Calculated properties

The recoil ejection of HfF2 from the surface of monoclinic HfO<sub>2</sub>(-111), initially bare, with O replaced by 2 F at 0.8 per nm² (21.24 eV recoil along the outward surface normal applied to HfF<sub>2</sub> as a unit, bridging ligands included, 5 Hf-O and 3 F-Hf surface bonds, Hf 1.23 Å beneath the topmost atom, 1.31 nm² supercell, T = 0 K, single MD trajectory, fragment taken as the kicked atoms with any ligands carried along, less any that detached) was studied in r2SCAN molecular dynamics, where its Δz of the departing fragment at 129.7 fs equals 3.52 Å, its Δz of the departing fragment at 171.08 fs equals 4.01 Å and its Δz of the departing fragment at 222.78 fs equals 4.50 Å.